| crystal | space group | system | method | remark | result | measured |
|---|---|---|---|---|---|---|
| monoclinic S3Se5Zr4 | Pm | - | HSE06+D3(BJ) | - | formation energy -1.65 eV per atom | - |
| trigonal CdPb5Se3Te3 | P3m1 | ε_biax = -1.5% in the (11-20) plane | PBEsol | - | cell volume per atom 29.1 Å³/atom | - |
| triclinic AuClI2Na4 | P-1 | - | r²SCAN | - | crystallographic density D_x 4.151 g/cm^3; average distance from each atom to its closest neighbor 2.998 Å; a 8.640 Å; b lattice parameter 8.657 Å; unit-cell parameter c 8.698 Å; average of the 6 shortest interatomic distances from the Na site 3.072 Å | - |
| tetragonal AsBiLa2 | P4/mmm | under 0.5 GPa pressure | r²SCAN | - | volumetric change -0.847 % | - |
| In4AlPAs4 | Imm2 | - | PBEsol | - | formation energy -0.24 eV per atom | - |
| orthorhombic AlAsB3P3 | Pmm2 | - | r²SCAN | - | cell volume per atom 14.1 Å³/atom | - |
| hexagonal Al3Ir | P6_3/mmc | - | HSE03 | - | DOS near E_F (about ±0.2 eV) 0.188 states/eV per atom | - |
| BaBiSeS | R3m | - | LDA | - | DOS near E_F (about ±0.2 eV) 0.480 states/eV per atom; ⟨v_F⟩ 4.238 10⁵ m/s | - |
| In2Al3AsSb4 | Cm | - | PET-OMat-S+D3(BJ) (machine-learned potential) | - | cell volume per atom 29.9 Å³/atom | - |
| monoclinic C2H12F6N6Ti | C2/m | - | LDA+U | - | theoretical E_g 3.02 eV | - |
| tetragonal N2PdV | I-42d | cell parameters taken from MnPdN2 | r²SCAN | - | average distance from each atom to its closest neighbor 1.873 Å; average of the 4 shortest interatomic distances from the V site 1.801 Å | - |
| cubic niobium stannide | - | under uniaxial strain of +1.6% in the [001] direction | HISS | - | DOS near E_F (about ±0.2 eV) 0.840 states/eV per atom; energy difference ΔE with respect to the unstrained lattice -2.966 meV atom⁻¹; uniaxial stress (+ tensile, − compressive) 1.052 GPa | - |
| rhombohedral AlCaCu2 | R-3m | cell parameters taken from BaCu2Al | optB88-vdW+U | - | DOS near E_F (about ±0.2 eV) 0.509 states/eV per atom; ⟨v_F⟩ 6.996 10⁵ m/s | - |
| V2Pt2Se5Te3 | P3m1 | - | rVV10 | without LO-TO splitting | highest Γ-point phonon frequency 246 cm^-1 | - |
| antiperovskite OSnSr3 | Pm-3m | - | optB88-vdW | - | cell volume per atom 27.2 Å³/atom | - |
| orthorhombic Cs2HfK2Se4 | C222 | - | HSE06 | - | theoretical minimum direct energy gap 3.169 eV | - |
| tetragonal Al2CoIr | P4/mmm | - | PBEsol+DMFT | - | highest long-lived on-site d-electron moment in the paramagnetic (PM) phase 0.223 Bohr magnetons; largest instantaneous d-electron local moment 1.337 Bohr magnetons; quasiparticle mass enhancement 1.443 | - |
| monoclinic Al2Ga3N4Sb | Cm | ε_biax = +1% in the (001) plane | PBEsol | - | cell volume per atom 13.4 Å³/atom | - |
| monoclinic GeMnSe4 | P2/m | antiferromagnetic order between adjacent (010) planes | LDA | - | net magnetic moment μ 0.00 μB/atom | - |
| tetragonal Ge4TaZr5 | P4/m | ε_biax = +2% in the (001) plane | PBEsol | - | cell volume per atom 18.8 Å³/atom | - |
| tetragonal BaCo2Ga2 | I4/mmm | - | PBEsol | - | cell volume per atom 19.1 Å³/atom | - |
| monoclinic AsGe3MoV | Cm | - | LDA | - | DOS near E_F (about ±0.4 eV) 0.408 states/eV per atom | - |
| C2H14F4O5TeZr | P-1 | - | DD-RSH-CAM | - | theoretical minimum direct energy gap 7.806 eV | - |
| hexagonal silver cyanide (AgCN) | P6mm | - | HSE06+BSE | - | E_B of the lowest-lying direct exciton 0.729 eV; energy of the lowest optically active exciton 3.447 eV; strong-absorption edge at α = 10 × 10⁴ cm⁻¹ 3.245 eV; R(589 nm) 13.02 %; index of refraction at 589 nm 2.129 | AgCN (trigonal, R3m): refractive index = 1.94 (at 589 nm, along c) |